O vacancy near the interface of amorphous Al$_{2}$O$_{3}$ on single-layer WSe$_{2}$, d = 4.8 Å from interface 1 into a-Al$_{2}$O$_{3}$, local coordination 3 × Al by HISS (remark: one site in one model; includes a wider rearrangement of the stack; a lower structure may be missing; the same calculation in HSE06 missed its lab check) → effective correlation energy U_eff at charge state +1 -1.33 eV
O interstitial near the amorphous Al$_{2}$O$_{3}$/amorphous SiO$_{2}$ interface, 5.5 Å deep in the amorphous SiO$_{2}$ measured from interface #1, number of Si bonds 2 for charge +1 e and 2 for charge -2 e by HISS (remark: one site in one model; includes a wider rearrangement of the stack; the defect moves or rebonds away from this site; not converged with the cell's size; its depth differs with its charge; the same calculation in HSE06 missed its lab check) → effective correlation energy U_eff at charge state 0 2.09 eV, effective correlation energy U_eff at charge state -1 -1.91 eV
an O vacancy near the interface of monoclinic ZrO2(001) on amorphous SiO2, 1.8 Å into the monoclinic ZrO2 from interface 2, at a site bonded to 3 Zr by TASK (remark: one site in one model; not converged with the cell's size; the same calculation in HSE06 missed its lab check) → effective correlation energy U_eff at charge state +1 0.14 eV
interstitial H in the near-interface region of the HfO$_{2}$/GaN(0001) system, 0.1 Å into GaN from interface 2, N face (000$\bar{1}$) of GaN against HfO$_{2}$, bonded to 1 N at charge +1 and to 2 Hf at charge -1 by TASK (remark: one site in one model; the H stays a proton, with its electrons on the stack's own atoms; the same calculation in HSE06 missed its lab check) → effective correlation energy U_eff at charge state 0 -1.89 eV
C interstitial (C_i) near the interface, nitrided SiO$_{2}$ on 4H-SiC polar faces, 5.6 Å into the amorphous SiO2 from interface 2, the C face, (000-1), of 4H-SiC against nitrided SiO2, bonded to 2 O + 1 Si at charge +2, bonded to 1 O + 2 Si at charge -2 by DFT-HSE06 (remark: one site in one model; includes a wider rearrangement of the stack; its rebonding leaves an atom further out short of a bond; involves a charge that breaks a bond of the interface's own; the defect moves or rebonds away from this site; not converged with the cell's size; this method missed its lab check) → effective correlation energy U_eff at charge state 0 1.99 eV, effective correlation energy U_eff at charge state -1 0.20 eV
interstitial O near the interface of amorphous SiO2 on amorphous InGaZnO4 (model 2), 6.3 Å into the amorphous InGaZnO4 from interface 2, bonded to 1 Ga + 1 In + 1 Zn at charge +2, bonded to 1 Ga + 1 In + 1 Zn at charge -2 by TASK (remark: one site in one model; the defect moves or rebonds away from this site; the same calculation in HSE06 missed its lab check) → effective correlation energy U_eff at charge state +1 0.71 eV
HfO$_{2}$/GaAs(110) interface with a nearby arsenic vacancy, 0.9 Å from interface 1 toward the GaAs bulk, top (110) GaAs/HfO$_{2}$ boundary, bonds to 3 Ga + 1 Hf by HISS (remark: one site in one model; includes a wider rearrangement of the stack; the defect moves or rebonds away from this site; not converged with the cell's size; the same calculation in HSE06 missed its lab check) → effective correlation energy U_eff at charge state -1 0.62 eV, effective correlation energy U_eff at charge state -2 -0.26 eV
In on As's site near the interface of HfO2 on In-terminated InAs(001), 1.1 Å into the InAs from interface 2, the lower cation-terminated (001) face of InAs against HfO2, at a site bonded to 4 In by HISS (remark: one site in one model; includes a wider rearrangement of the stack; not converged with the cell's size; the same calculation in HSE06 missed its lab check) → effective correlation energy U_eff at charge state +3 -0.94 eV
O_i near the SiO$_{2}$/Al$_{0.25}$Ga$_{0.75}$N interface, both polar faces of Al$_{0.25}$Ga$_{0.75}$N, 0.5 Å into the amorphous SiO2 from interface 2, the N face, (000-1), of Al0.25Ga0.75N against SiO2, bonded to 1 Ga + 1 Si at charge +2, bonded to 1 Ga + 1 Si at charge -2 by TASK (remark: one site in one model; the defect moves or rebonds away from this site; its depth differs with its charge; the same calculation in HSE06 missed its lab check) → effective correlation energy U_eff at charge state 0 2.11 eV
O interstitial near the amorphous HfO$_{2}$/amorphous Al$_{2}$O$_{3}$ interface, 0.9 Å into the amorphous HfO2 from interface 1, bonded to 1 Hf + 1 O at charge +2, bonded to 2 Al + 1 Hf at charge -2 by TASK (remark: one site in one model; includes a wider rearrangement of the stack; not converged with the cell's size; the same calculation in HSE06 missed its lab check) → effective correlation energy U_eff at charge state +1 0.21 eV
In vacancy near the In-terminated InP(001)/Al$_{2}$O$_{3}$ interface, IF 1, upper cation-terminated (001) InP face against Al$_{2}$O$_{3}$, depth 6.5 Å in InP, NN: 4 P by DFT-HSE06 (remark: one site in one model; the defect moves or rebonds away from this site; this method missed its lab check) → effective correlation energy U_eff at charge state -1 -0.38 eV, effective correlation energy U_eff at charge state -2 0.05 eV
molecule of O$_{2}$ occupying an interstice in an amorphous oxide of Ga and Zn in the atomic ratio 1:1, adjacent to a void, where the 0 charge state is a spin-triplet O$_{2}$ molecule with one O coordinated to Zn at 2.36 Å and the other to no cation by DD-PBE0 (remark: a learned potential made the glass; not checked against measurements, and a related check on crystals missed; one site in one model) → defect correlation energy U_eff 0.26 eV
O_i defect in amorphous In-Zn oxide, cation ratio In:Zn = 5:1, where the defect of charge 0 is a peroxide species, each O coordinated to Zn and In, the first at 1.95 and 2.36 Å, the second at 2.12 and 2.15 Å, respectively by DFT-r2SCAN (remark: a learned potential made the glass; not checked against measurements, and a related check on crystals missed; a single hole may be bound too weakly; one site in one model; includes a lasting rearrangement of the glass) → defect correlation energy U_eff -0.37 eV
O vacancy near the interface of HfO2/SiO2 on Si(001) (model 2), interface 3, second contact of SiO$_{2}$ with HfO$_{2}$, 1.0 Å into a-SiO$_{2}$, site coordinated by 2 Si by TASK (remark: one site in one model; not converged with the cell's size; the same calculation in HSE06 missed its lab check) → effective correlation energy U_eff at charge state +1 -1.07 eV
V_O near the interface of orthorhombic Hf$_{0.5}$Zr$_{0.5}$O$_{2}$ with its (100) face on amorphous Al$_{2}$O$_{3}$, 0.8 Å into the orthorhombic Hf0.5Zr0.5O2 from interface 1, at a site bonded to 1 Al + 1 Hf + 1 Zr by HISS (remark: one site in one model; the same calculation in HSE06 missed its lab check) → effective correlation energy U_eff at charge state +1 0.16 eV
single Ge vacancy in the near-interface region of HfO$_{2}$ on (001)-oriented Ge, on the Ge side, 1.8 Å from interface 1 (HfO$_{2}$ on the top (001) face of Ge), site with 4 Ge nearest neighbors by DFT-r2SCAN (remark: one site in one model; includes a wider rearrangement of the stack; not converged with the cell's size; the same calculation in HSE06 missed its lab check) → effective correlation energy U_eff at charge state 0 -1.98 eV, effective correlation energy U_eff at charge state -1 1.07 eV, effective correlation energy U_eff at charge state -2 1.10 eV, effective correlation energy U_eff at charge state -3 -0.74 eV
Ge vacancy near the interface of pseudomorphic Si on Si0.75Ge0.25(001), Si$_{0.75}$Ge$_{0.25}$ side of interface 1, depth 2.1 Å, 4 Si first neighbours by TASK (remark: one site in one model; a nearby site is lower; a lower state of another sort isn't counted; the same calculation in HSE06 missed its lab check) → effective correlation energy U_eff at charge state +1 0.12 eV, effective correlation energy U_eff at charge state 0 0.57 eV, effective correlation energy U_eff at charge state -1 0.08 eV
N on O's site near the interface of amorphous Al2O3 on amorphous InGaZnO4, 5.2 Å into the amorphous Al2O3 from interface 2, at a site bonded to 3 Al by HISS (remark: one site in one model; includes a wider rearrangement of the stack; not converged with the cell's size; the same calculation in HSE06 missed its lab check) → effective correlation energy U_eff at charge state +1 -0.20 eV, effective correlation energy U_eff at charge state 0 0.71 eV
interstitial oxygen near the interface between amorphous HfO$_{2}$ and monolayer MoS$_{2}$, in amorphous HfO$_{2}$, 5.5 Å away from interface 1, relaxed coordination 1 × Hf + 1 × O in charge state +1 and 3 × Hf in charge state -2 by HSE06+D3(BJ) (remark: one site in one model; includes a wider rearrangement of the stack; the defect moves or rebonds away from this site; its depth differs with its charge; this method missed its lab check) → effective correlation energy U_eff at charge state 0 1.35 eV, effective correlation energy U_eff at charge state -1 -0.37 eV
O_i defect in amorphous Ga-Zn oxide, cation ratio Ga:Zn = 1:2, at a site where it rests at charge 0 as a peroxide ion, with O bonded to Ga at 1.97 Å, Zn at 2.29 Å, and O bonded to Zn at 2.05 Å, Ga at 2.11 Å, Zn at 2.21 Å by DD-PBE0 (remark: a learned potential made the glass; not checked against measurements, and a related check on crystals missed; a single hole may be bound too weakly; one site in one model) → defect correlation energy U_eff -1.29 eV
interstitial C near the interface of Si4O5N2 on Si(001), 0.7 Å into the Si from interface 2, bonded to 1 H + 3 Si at charge +2, bonded to 3 Si at charge -2 by DFT-r2SCAN (remark: one site in one model; includes a wider rearrangement of the stack; its rebonding leaves an atom further out short of a bond; the defect moves or rebonds away from this site; the same calculation in HSE06 missed its lab check) → effective correlation energy U_eff at charge state 0 1.04 eV
V_O near the a-La$_{2}$O$_{3}$/a-SiO$_{2}$ interface, z = 1.5 Å into a-SiO$_{2}$ (z = 0 at interface 2), bonding neighbors: 1 La, 2 Si by DFT-HSE06 (remark: one site in one model; includes a wider rearrangement of the stack; not converged with the cell's size; this method missed its lab check) → effective correlation energy U_eff at charge state +1 0.20 eV
Al vacancy near the interface of Si$_{3}$N$_{4}$ on polar Al$_{0.25}$Ga$_{0.75}$N surfaces, d = 5.8 Å from interface 1 on the Al$_{0.25}$Ga$_{0.75}$N side, metal-polar Al$_{0.25}$Ga$_{0.75}$N (0001) contacting Si$_{3}$N$_{4}$, 4×N coordination by DFT-r2SCAN (remark: one site in one model; not converged with the cell's size; the same calculation in HSE06 missed its lab check) → effective correlation energy U_eff at charge state -2 0.50 eV
dangling orbital on indium coordinated by two As and one O in the vicinity of the interface that Al$_{2}$O$_{3}$ forms with the In-terminated (001) surface of InAs, depth 0.5 Å in InAs from interface 2, between its lower cation-terminated (001) face and Al$_{2}$O$_{3}$ by TASK (remark: one site in one model; a nearby site is lower; a lower state of another sort isn't counted; a charge may be bound only by the small cell; the same calculation in HSE06 failed its lab check on Si and SiC) → effective correlation energy U_eff at charge state 0 0.59 eV
H_i near the interface of Al$_{0.5}$Ga$_{0.5}$N grown pseudomorphically on GaN(0001), Ga-polar (0001) GaN/Al$_{0.5}$Ga$_{0.5}$N interface 1, 6.3 Å into the Al$_{0.5}$Ga$_{0.5}$N, charge +1 bonded to 1 Ga and 1 N, charge -1 bonded to 2 Al and 1 Ga by DFT-r2SCAN (remark: one site in one model; the H stays a proton, with its electrons on the stack's own atoms; its depth differs with its charge; the same calculation in HSE06 missed its lab check) → effective correlation energy U_eff at charge state 0 -1.61 eV
Ge at an interstitial site near the interface between HfO$_{2}$/SiO$_{2}$ and strained Si$_{0.75}$Ge$_{0.25}$(001) (in-plane lattice parameter of Si), 2.3 Å into the amorphous SiO2 from interface 4, the lower (001) face of Si0.75Ge0.25 against SiO2, bonded to 3 O at charge +2, bonded to 1 H + 1 O + 1 Si at charge 0 by DFT-r2SCAN (remark: one site in one model; the defect moves or rebonds away from this site; the same calculation in HSE06 missed its lab check) → effective correlation energy U_eff at charge state +1 -0.70 eV
interstitial H in the near-interface region of the Al$_{2}$O$_{3}$/Al$_{0.25}$Ga$_{0.75}$N(0001) system, 0.9 Å into Al$_{0.25}$Ga$_{0.75}$N from interface 2, N face (000$\bar{1}$) of Al$_{0.25}$Ga$_{0.75}$N against Al$_{2}$O$_{3}$, bonded to 1 N at charge +1 and to 2 Al at charge -1 by HISS (remark: one site in one model; the H stays a proton, with its electrons on the stack's own atoms; its depth differs with its charge; the same calculation in HSE06 missed its lab check) → effective correlation energy U_eff at charge state 0 -3.03 eV
H_i near the SiO$_{2}$/GaN interface, both polar faces of GaN, amorphous SiO$_{2}$ side of interface 1, 1.8 Å in, GaN Ga face (0001), bonds to 1 O when q = +1, to 1 Si when q = -1 by HISS (remark: one site in one model; includes a wider rearrangement of the stack; the H stays a proton, with its electrons on the stack's own atoms; its depth differs with its charge; the same calculation in HSE06 missed its lab check) → effective correlation energy U_eff at charge state 0 -1.94 eV
V_Si near the SiO$_{2}$/Si(001) interface, model 3, Δz = 0.5 Å into Si from interface 1, site with coordination 4 (all Si) by DFT-r2SCAN (remark: one site in one model; includes a wider rearrangement of the stack; its rebonding leaves an atom further out short of a bond; the same calculation in HSE06 missed its lab check) → effective correlation energy U_eff at charge state -1 0.02 eV
In_Hf defect near the interface between amorphous HfO$_{2}$ and the amorphous InGaZn$_{4}$O$_{7}$ beneath it, d = 0.6 Å from interface 2 into a-HfO$_{2}$, local coordination 7 × O by DFT-r2SCAN (remark: one site in one model; involves a charge at which the stack's own anions bond to each other; not converged with the cell's size; the same calculation in HSE06 missed its lab check) → effective correlation energy U_eff at charge state 0 -0.56 eV
interstitial H near the interface of Al2O3 on Ge(001), 0.2 Å into the Ge from interface 1, the upper (001) face of Ge against Al2O3, bonded to 1 O at charge +1, bonded to 1 Ge at charge -1 by HISS (remark: one site in one model; not converged with the cell's size; its depth differs with its charge; the same calculation in HSE06 missed its lab check) → effective correlation energy U_eff at charge state 0 -1.44 eV
interstitial H near the interface of amorphous Al2O3 on bixbyite In2O3(001), 4.9 Å into the amorphous Al2O3 from interface 2, bonded to 1 O at charge +1, bonded to 2 Al at charge -1 by TASK (remark: one site in one model; its depth differs with its charge; the same calculation in HSE06 missed its lab check) → effective correlation energy U_eff at charge state 0 -2.99 eV